r2SCAN+U run on HfV2O5 in Cmcm finished: magnetic moment = 0.00 μ_B/atom
HSE06 run on H₂Si₂CO₃ in No. 160 finished: calculated minimum direct band gap = 7.02 eV
r²SCAN run on TiMnN in No. 129 finished: modulus of elasticity in shear = 102 GPa, elastic modulus (E) = 249 GPa
r²SCAN run on CaSc2Si2 in I4/mmm finished: magnetic moment = 0.00 μ_B/atom
an optimally tuned hybrid with spin-orbit coupling run on TcAs₄ in No. 9 finished: calculated energy gap = 0.37 eV
r2SCAN+rVV10 run on SnHfCuO₅ in No. 19 finished: magnetic moment = 0.00 μ_B/atom
r²SCAN run on ScY₃Si₃ in No. 14 (remark: the magnetic order is undecided) finished: largest atomic magnetic moment = 0.14 Bohr magnetons, magnetic polarization J = 0.03 T, magnitude of the spin polarisation of the Fermi-level density of states = 12 %, energy of the lowest non-ferromagnetic order relative to the ferromagnetic state = -1 meV per magnetic atom
r²SCAN run on Mo₄HfC₅ in No. 166 finished: modulus of elasticity in shear = 185 GPa, elastic modulus (E) = 469 GPa
r2SCAN+U run on ZrRhMnO₅ in No. 14 finished: mean atomic volume = 10.9 Å³/atom
r²SCAN run on WBaF₈ in No. 135 finished: magnetic moment = 0.00 μ_B/atom
r²SCAN run on RhCoMn₂Li₂Sb₂ in No. 115 finished: K_0 = 110 GPa
r2SCAN+U run on AgCrVO4 in P1 finished: largest atomic magnetic moment = 2.46 Bohr magnetons, magnetic polarization J = 0.00 T, energy of the lowest non-ferromagnetic order relative to the ferromagnetic state = -8 meV per magnetic atom
HSE06 run on strontium tetraborate (SrB₄O₇) in No. 18 finished: heat of formation = -2.71 eV atom⁻¹; vs experiment: SrB4O7 (orthorhombic, Pmn21): formation enthalpy = -3332.6 kJ/mol, or -2.8783 eV/atom (298 K)
r2SCAN+rVV10 run on ScPmSiO₅ in No. 15 (remark: 4f moments left out) finished: magnetic moment = 0.00 μ_B/atom
r²SCAN run on Pd₂CoFeAs₂ in No. 115 finished: modulus of elasticity in shear = 30 GPa, elastic modulus (E) = 84 GPa
r²SCAN run on Ga₇Pt₄ in No. 227 finished: magnetic moment = 0.00 μ_B/atom
r²SCAN run on MgCa₂O₃ in No. 31 finished: mean atomic volume = 13.1 Å³/atom
r²SCAN run on Mn₂SiC in No. 194 finished: modulus of elasticity in shear = 109 GPa, elastic modulus (E) = 274 GPa
PBEsol run on ZnBe₃Mn₁₂Nb₈ in No. 10 finished: modulus of elasticity in shear = 101 GPa, elastic modulus (E) = 267 GPa
r2SCAN+U run on manganese molybdate (MnMoO₄) in No. 9 finished: magnetic moment = 0.00 μ_B/atom
r²SCAN run on Sn₄AuCs₃(210) surface in No. 115 finished: γ_surf = 0.18 J/m2
r2SCAN+rVV10 run on zirconium(IV) carbonate (Zr(CO₃)₂) in No. 14 finished: heat of formation = -2.17 eV atom⁻¹
PET-OMat, harmonic, on a structure that the potential relaxed and DFT didn't run on Co2RhSb3 in P63/mmc finished: MLIP-predicted lowest ω_opt(Γ) (< 0 if imaginary) = 57 cm-1, ML-potential frequency of the top Gamma-point phonon excluding the LO shift = 245 cm-1, lowest phonon frequency at cell-doubling wavevectors from a machine-learning potential (negative if imaginary) = 30 cm-1, MLIP minimum phonon frequency ω_min (negative if imaginary, otherwise 0) = 0 cm-1, maximum phonon frequency (machine-learning potential) = 250 cm-1, MLIP-predicted mean phonon wavenumber = 145 cm-1
r²SCAN run on V8WGe in P2/m, (21-1) surface finished: γ_surf = 2.61 J/m2